DFT results

When Hf5Se9Te [No. 156] is calculated with rev-vdW-DF2, the mean density of states in a window of roughly ±0.4 eV centred on EF is 0.170 states/eV per atom.
When Ta4BC [No. 127] is calculated with optB86b-vdW, the mean density of states in a window of roughly ±0.4 eV centred on EF is 0.459 states/eV per atom.
We ran MS-B86bl on Gd2Mn2O7 [C2/m] and found that its mean density of states in a window of roughly ±0.4 eV centred on EF is 0.204 states/eV per atom, its spin polarization near EF is 99.63 % and its maximum local spin moment is 6.846 μB.
We ran HSE03 on Ga3Pu [No. 221] and found that its mean density of states in a window of roughly ±0.4 eV centred on EF is 0.612 states/eV per atom.
When Al3Ti5C [No. 193] (on the lattice of Zr5Al3C) is calculated with r2SCAN, the mean density of states in a window of roughly ±0.4 eV centred on EF is 0.952 states/eV per atom.
When Zr2IrCo [R-3m] is calculated with PBEsol, the mean density of states in a window of roughly ±0.4 eV centred on EF is 0.753 states/eV per atom and the maximum local spin moment is 1.127 μB.
When Re2W2S5Te3 [No. 156] (-2% biaxial strain in the (0001) plane) is calculated with SCAN+rVV10, the mean density of states in a window of roughly ±0.4 eV centred on EF is 0.309 states/eV per atom, the strain energy is 12.21 meV per atom and the ⟨σ∥⟩ (tension positive) is -4.974 GPa.
When SnAlCo [No. 62] (on the lattice of CoAlGe) is calculated with PBEsol, the mean density of states in a window of roughly ±0.4 eV centred on EF is 0.500 states/eV per atom.
We ran r2SCAN on CrSn2Te2F2 [No. 115] (+4.5% biaxial strain in the (001) plane) (remark: not the ground state) and found that its mean density of states in a window of roughly ±0.4 eV centred on EF is 0.527 states/eV per atom, its maximum local spin moment is 3.814 μB, its strain energy is 18.47 meV per atom and its ⟨σ∥⟩ (tension positive) is 2.603 GPa.
When Fe2RhIr5Zr8 [No. 8] is calculated with PBEsol, the mean density of states in a window of roughly ±0.4 eV centred on EF is 0.759 states/eV per atom.
We ran HSE06 on W4HfSe10 [No. 164] and found that its mean density of states in a window of roughly ±0.4 eV centred on EF is 0.309 states/eV per atom.
When Au5Mn [No. 59] (spins alternating (010) planes) is calculated with r2SCAN, the mean density of states in a window of roughly ±0.4 eV centred on EF is 0.300 states/eV per atom, the maximum local spin moment is 4.291 μB and the energy referenced to the solution from a ferromagnetic initial guess is 4.54 meV per Mn atom.
When Ba2CaCu2Tl2O8 [I4/mmm] (at 16 GPa) is calculated with LDA, the mean density of states in a window of roughly ±0.4 eV centred on EF is 0.154 states/eV per atom.
We ran PBEsol on Cr4V3 [No. 148] (at 5 GPa) and found that its mean density of states in a window of roughly ±0.4 eV centred on EF is 0.824 states/eV per atom.
When CeAs5 [P21/m] is calculated with PBEsol+SOC, the mean density of states in a window of roughly ±0.4 eV centred on EF is 1.461 states/eV per atom, the maximum local spin moment is 0.312 μB and the largest single-atom μ_orb (magnitude) is 0.321 μB.
We ran v2-sregTM on La2SbTe [No. 74] and found that its mean density of states in a window of roughly ±0.4 eV centred on EF is 0.465 states/eV per atom.